Calculated properties

With r²SCAN+rVV10, we obtain for monoclinic CrTeSe4 (P2/m, No. 10) a mean atomic volume of 23.9 Å^3/atom.